a mean-field microkinetic model on rev-vdW-DF2 (worse than guessing on published processes) gives thermal atomic layer deposition of ruthenium on Ru(10-11) from ruthenium acetylacetonate (Ru(acac)3) and CH3OH (doses: 10 Pa for 2 s then 100 Pa for 10 s, with 5 s purges, acac: acetylacetonate) (remark: this model missed its lab check; the precursor already loosens a ligand as it lands; the model has no sink for the precursor's carbon, so any that stays limits growth; no growth of Ru, with solid C favoured; that may be false, as this functional puts deposition too far uphill) a net areal density of Ru atoms added per cycle at 100 °C of 0.00 atoms/nm², a net areal density of Ru atoms added per cycle at 200 °C of 0.00 atoms/nm², a net areal density of Ru atoms added per cycle at 300 °C of 0.00 atoms/nm² and a net areal density of Ru atoms added per cycle at 400 °C of 0.00 atoms/nm².